- BeBrCl in #46: r2SCAN+rVV10 Bader volume averaged over Be sites 1.9 Å3, Bader volume averaged over Br sites 38.2 Å3, Bader volume averaged over Cl sites 32.4 Å3
- La₂Cu₄ZnGa₃ in #115: DFT-r2SCAN Bader volume averaged over La sites 22.0 Å3, Bader volume averaged over Cu sites 16.8 Å3, Bader volume averaged over Zn sites 16.4 Å3, Bader volume averaged over Ga sites 18.3 Å3
- Ba₂GaSbN in #11: r2SCAN+rVV10 Bader volume averaged over Ba sites 28.9 Å3, Bader volume averaged over Ga sites 20.5 Å3, Bader volume averaged over Sb sites 44.9 Å3, Bader volume averaged over N sites 19.2 Å3
- K2NaFeH6 in C2/c: DFT-r2SCAN Bader volume averaged over K sites 19.6 Å3, Bader volume averaged over Na sites 10.0 Å3, Bader volume averaged over Fe sites 11.6 Å3, Bader volume averaged over H sites 10.5 Å3
- MoP3O9 in Cc: r2SCAN+U Bader volume averaged over Mo sites 12.8 Å3, Bader volume averaged over P sites 2.8 Å3, Bader volume averaged over O sites 16.4 Å3
- Sr₂Al₂Ge₂P in #12: DFT-r2SCAN Bader volume averaged over Sr sites 20.1 Å3, Bader volume averaged over Al sites 9.2 Å3, Bader volume averaged over Ge sites 38.9 Å3, Bader volume averaged over P sites 33.7 Å3
- ordered LaSn₀.₅Ge₀.₅ in #11: DFT-r2SCAN Bader volume averaged over La sites 26.1 Å3, Bader volume averaged over Sn sites 35.4 Å3, Bader volume averaged over Ge sites 31.2 Å3
- Ca₃RhN₃ in #63: DFT-r2SCAN Bader volume averaged over Ca sites 12.8 Å3, Bader volume averaged over Rh sites 21.8 Å3, Bader volume averaged over N sites 16.2 Å3
- Ba₂Au₃AlGe₄ in #115: DFT-r2SCAN Bader volume averaged over Ba sites 25.1 Å3, Bader volume averaged over Au sites 25.4 Å3, Bader volume averaged over Al sites 13.0 Å3, Bader volume averaged over Ge sites 21.6 Å3
- K₂TiTe₂Se in #2: r2SCAN+rVV10 Bader volume averaged over K sites 23.1 Å3, Bader volume averaged over Ti sites 12.0 Å3, Bader volume averaged over Te sites 57.1 Å3, Bader volume averaged over Se sites 42.4 Å3
- TiTa₂Sb in #131: DFT-r2SCAN Bader volume averaged over Ti sites 12.3 Å3, Bader volume averaged over Ta sites 18.1 Å3, Bader volume averaged over Sb sites 23.9 Å3
- Ba₂AuSn in #11: DFT-r2SCAN Bader volume averaged over Ba sites 32.2 Å3, Bader volume averaged over Au sites 39.5 Å3, Bader volume averaged over Sn sites 45.0 Å3
- C₃H₆N₈ in #2: r2SCAN+rVV10 Bader volume averaged over C sites 4.8 Å3, Bader volume averaged over H sites 2.9 Å3, Bader volume averaged over N sites 13.5 Å3
- BiW₂O₂Cl₈ in #2: r2SCAN+U+rVV10 Bader volume averaged over Bi sites 20.7 Å3, Bader volume averaged over W sites 11.7 Å3, Bader volume averaged over O sites 13.9 Å3, Bader volume averaged over Cl sites 29.6 Å3
- YScRuO₆ in #163: DFT-r2SCAN Bader volume averaged over Y sites 12.8 Å3, Bader volume averaged over Sc sites 8.3 Å3, Bader volume averaged over Ru sites 9.2 Å3, Bader volume averaged over O sites 13.8 Å3
- GaMoO₃ in #15: r2SCAN+U Bader volume averaged over Ga sites 9.1 Å3, Bader volume averaged over Mo sites 13.1 Å3, Bader volume averaged over O sites 14.3 Å3